Computed values

| Formula | Symmetry | Case | Method | Result |
|---|---|---|---|---|
| monoclinic ZrO₂ | P2₁/c | Mg–Sc complex (MgZr–ScZr), charge -1, atom: Sc with 6 O at 2.08 to 2.26 Å, part of the defect | DFT (r2SCAN) | ground-state Bader charge of Sc 2.09 e |
| wurtzite AlN | P6₃mc | Li–Sc complex (LiAl–ScAl), charge -2, atom: Sc with 5 N at 1.96 to 2.85 Å, part of the defect | DFT (r2SCAN) | ground-state Bader charge of Sc 1.83 e |
| cubic Sc₂O₃ | - | F–F complex (FO–FO), defect charge of 0 | DFT (r2SCAN) | Bader effective charge of an individual Sc atom at a distance of 1.5 Å from the defect center 1.83 e; Bader effective charge of an individual O atom at a distance of 2.3 Å from the defect center -1.40 e; Bader effective charge of an individual Sc atom at a distance of 2.5 Å from the defect center 2.10 e; Bader effective charge of an individual O atom at a distance of 2.6 Å from the defect center -1.38 e; Bader effective charge of an individual Sc atom at a distance of 2.6 Å from the defect center 1.96 e; Bader effective charge of an individual O atom at a distance of 2.9 Å from the defect center -1.34 e |
| MgO | Fm-3m | Li–Sc complex (LiMg–ScMg), charge 0, atom: Sc with 6 O at 2.06 to 2.15 Å, part of the defect | DFT (r2SCAN) | ground-state Bader charge of Sc 2.01 e |